{"formula": "the gas-phase reaction SnMe3(NHiPr) → SnMe3(NH2) + propene", "xc": "PBE0-D3(BJ)", "remark": "not checked against measurements", "enthalpy of reaction at 298 K [kJ/mol]": 74.3, "reaction entropy ΔSr (298 K, 1 bar) [J/(mol K)]": 184}
{"formula": "(111) face of bare silver", "case": "ordered monolayer of the phosphonic acid C8H19O3P (R-PO(OH)2 → RPO3H* + ½ H2, R = octyl), 2-molecule cell, 3.97 molecules/nm²", "xc": "rev-vdW-DF2", "remark": "this kind of calculation missed its lab check; such changes were mostly too negative", "work function shift ΔΦ on coating [eV]": -0.55}
{"formula": "gaseous SbH2(SiH3)⁻", "case": "doublet, anion of: dihydrido(silyl)antimony", "xc": "ωB97X-D3(BJ)", "remark": "the ion is at best metastable", "q_Hirshfeld(Sb) [e]": -0.26, "Hirshfeld charge per terminal H on the central Sb atom [e]": -0.09, "silyl group charge (Hirshfeld) [e]": -0.55, "Hirshfeld ρs(Sb)": 0.47, "integrated spin density per monoatomic H ligand of the central Sb (Hirshfeld partitioning)": 0.01, "spin population on the SiH3 fragment from Hirshfeld analysis": 0.51}
{"formula": "amorphous Ga-Zn mixed oxide with a molar Ga-to-Zn ratio of 5:1", "case": "O atom (neighbours Ga at 1.82 Å (which has 4 O), Ga at 1.84 Å (5 O), Ga at 1.90 Å (4 O); 2.58 Å from the defect) at interstitial H (charge -1; as H on metal; nearest metals Ga at 1.6 Å, Ga at 2.5 Å, Ga at 2.8 Å, Ga at 3.0 Å and Ga at 3.3 Å)", "xc": "DFT (r2SCAN)", "remark": "not checked against measurements; a learned potential made the glass; usually not the lowest form at this charge; without the cell's charged background, about 0.2 eV higher per unit of positive charge; with the core hole its sign may differ", "initial-state chemical shift of the O 1s binding energy from its mean in the defect-free film [eV]": -0.65, "O 1s binding energy shift without final-state effects, relative to the same atom in the absence of the defect [eV]": -0.64}
{"formula": "gallium mononitride", "case": "Ni_i defect, charge +2, spin 1, about C3v symmetry, nucleus: Ga with 4 N at 1.91 to 2.01 Å and 1 Ni at 2.63 Å, 2.63 Å from the atom with the most spin, mean of 3 alike", "xc": "r2SCAN on HSE06 geometries", "remark": "the sign means little, as η is near 1", "nuclear quadrupole coupling constant (NQCC) of gallium-69 [MHz]": 22.5}
{"formula": "gas-phase Ga(CH3)3···Al(CH3)2Cl adduct formed prior to ligand exchange to Ga(CH3)2Cl and Al(CH3)3", "case": "2S+1 = 1", "xc": "r2SCAN-D4//ωB97X-D3(BJ)", "remark": "not checked against measurements", "relative enthalpy at 298 K (vs. separated reactants) [kJ/mol]": -71.2}
{"formula": "isolated slab with 5 metal-atom layers built from bulk non-polar Pbcn ZrO2 in the (111) orientation", "case": "indexing cell 5.0 Å × 5.6 Å × 5.2 Å, HF uptake of 1 per 48 Å² per side", "xc": "r2SCAN+rVV10", "remark": "not checked against measurements; the Pbcn crystal isn't quite a minimum; it may have no barrier to the lower form; only metastable", "relative change in interlayer spacing from the bulk value for cation layers 1 and 2 (layer 1 at the surface, mean of the two faces) [%]": 0.3, "relative change in interlayer spacing from the bulk value for cation layers 2 and 3 (layer 1 at the surface, mean of the two faces) [%]": 0.8}
{"formula": "OH-terminated amorphous HfO2 (6.7 OH nm⁻²)", "case": "reaction O-H* + MoF6 → O-MoF5* + HF (with that O pulled off the surface), surface cell area 1.19 nm²", "xc": "optB88-vdW//r2SCAN+rVV10", "remark": "not checked against measurements; one patch of a glass that a learned potential made; other bonds change too", "E(adsorbed products) − E(separated reactants) [eV]": -1.89, "reaction energy from the separated reactants to the separated products [eV]": -1.18, "byproduct desorption energy, E_des [eV]": 0.71}
{"formula": "bare tungsten(110)", "case": "reaction HfCp(NMe2)3 → C11H22HfN3* + H* (by C-H scission; HfCp(NMe2)3 = (cyclopentadienyl)tris(dimethylamido)hafnium) at a full inhibitor layer of ethanol (bound by EtOH → C2H5O* + ½ H2; 6.7 per nm²), 10 Pa gas pressure, 1.48 nm² cell", "xc": "transition-state theory on rev-vdW-DF2//r2SCAN+rVV10", "remark": "not checked against measurements; a product has no bond to the surface, and might desorb; an unconfirmed saddle; with estimated vibrations", "decadic logarithm of the reverse reaction rate constant, k in s⁻¹, at 250 °C": -1.1}
{"formula": "monoclinic indium gallium zinc oxide", "sg": "P2/m, No. 10", "case": "Li_Zn–V_In center, ordered-cation cell, In site, coordination number 6 (O), d_avg = 2.19 Å, M = 1 μB (q = -1), M = 2 μB (q = -2), metastable at q = -1", "xc": "DD-r2SCAN", "remark": "may be a broken-symmetry spin state; one charge is never the lowest (negative U)", "transition level ε(-/2-) measured from the VBM [eV]": 1.53, "transition level ε(-/2-) measured down from the CBM [eV]": 2.55}
{"formula": "acac_ad + NH3_ad → Hacac_ad + NH2_ad on the (111) surface of Cu", "case": "Hacac: acetylacetone (enol), acac: acetylacetonate", "xc": "harmonic transition-state theory on RPBE//rev-vdW-DF2", "log10 kb (s⁻¹ per site, unit coverages) at 300 °C": 9.3}
{"formula": "gaseous ClOF⁺", "case": "doublet, cation of: fluorooxochlorine", "xc": "ωB97X-D3(BJ)", "Cl–O distance [Å]": 1.433, "Cl–F distance [Å]": 1.552, "∠F–Cl–O [degrees]": 110}